Simulation summary

Crystal & Space group & System & Method & Remark & Result \\
\hline
H-covered diamond(110) & - & reaction SiH3(g) + H* → SiH4(g) (abstraction by a radical) at a surface C atom, 1.07 nm² cell & HSE06-D3(BJ)//r²SCAN+rVV10 with a ωB97M-V cluster correction & r2SCAN+rVV10 missed its lab check on barriers & ΔE‡ (from the adsorbed state) 0.71 eV; ΔE$_{TS}$ with reactants at infinite separation as reference 0.45 eV; reverse barrier from the adsorbed products 0.49 eV; maximum uphill energy along the full pathway through desorption, from any state to any later one 0.71 eV \\
bare CoSi2(111), ending in a Si-Co-Si trilayer & - & ordered monolayer of the phosphonic acid C8H19O3P (R-PO(OH)2 → RPO3H* + ½ H2, R = octyl) & rev-vdW-DF2 & not checked against measurements; a small difference, which magnifies errors; at one density or more, a packing that reacted further is lower, so the layer may not last; at one density or more, a proton has passed between the heads, so the equation gives their average form; at one density or more, includes a rearrangement of the surface & grafting energy per additional molecule between grafting densities of 3.28 and 4.10 nm⁻² (negative = favourable) -2.8 eV \\
O vacancy with added F near the amorphous ZrO$_2$/amorphous Al$_2$O$_3$ interface & - & 1.9 Å into the amorphous Al2O3 from interface 1 & HISS & one site in one model; a lower structure may be missing; not checked against measurements & DFT reaction energy of passivation against F$_2$ molecules, E$_F$ at mid-gap in amorphous ZrO$_2$ (negative values exothermic) -3.10 eV; reaction energy of passivation by HF with release of 1/2 H$_2$, Fermi level at midgap of amorphous ZrO$_2$ (negative = exothermic) -0.06 eV \\
β-phase Ga$_2$O$_3$(010) surface after hydroxylation, with areal densities of 5.8 nm⁻² for terminal OH and 5.8 nm⁻² for bridging OH & - & reaction O-H* + GaMe2(OiPr) → O-GaMe(OiPr)* + CH4 (first ligand exchange), 1.37 nm² cell & r²SCAN+rVV10 & not checked against measurements; a surface atom is also pulled from its site; other bonds change too & reaction energy from separated reactants to separated products -2.49 eV; product desorption energy 0.13 eV \\
Nb_Ti defect 1.3 Å beneath the Al-terminated (110) surface of Al$_3$Ti & - & - & RPBE on rescaled rev-vdW-DF2 geometries & the same calculation in rev-vdW-DF2 missed its lab check on pure metals & ΔE$_{sub}$ (Nb from Nb(s), Ti to Ti(s)) -0.15 eV; energy change on moving the impurity to this site from an equivalent site 4.0 Å below the surface -0.04 eV \\
ZrN & Fm-3m & free-standing 0.23 nm thick (100) film, 1 atomic layer, 300 K, current along [001] & r2SCAN & not checked against measurements; magnetic here, unlike the bulk, perhaps spuriously; functionals differ widely on its moments; another spin state competes & ballistic conductance per unit width at E − E$_F$ = -0.2 eV 1.74 G₀/nm; ballistic conductance per unit width at E − E$_F$ = -0.1 eV 1.74 G₀/nm; ballistic conductance per unit width at E − E$_F$ = +0.1 eV 2.20 G₀/nm; ballistic conductance per unit width at E − E$_F$ = +0.2 eV 2.32 G₀/nm \\
ferroelectric orthorhombic hafnium dioxide & - & magnesium–carbon defect pair (MgHf–CO), charge +1, spin 1/2, on the O site with 3 Hf at a mean 2.10 Å, about C1 symmetry, nucleus: Hf with 6 O at 2.10 to 2.26 Å and 1 C at 2.26 Å, 2.26 Å from the atom with the most spin & DD-PBE0 on HSE06 geometries & the electron may be partly the host's own & spin density integrated over the atom's Voronoi cell 0.058 electrons \\
reaction RuCp2* → Ru(Cp)* + (Cp)* on Al-terminated RuAl(100) precovered with 16.1 H per nm² & - & 1.61 nm² cell & r²SCAN+rVV10//rev-vdW-DF2 & the same calculation in rev-vdW-DF2 missed its lab check on clean surfaces' barriers; the saddle is mainly another motion than the bond's breaking; it binds differently on the clean surface; the clean surface's value is doubtful & transition-state energy relative to that on the clean surface, both referenced to the gas phase -1.39 eV \\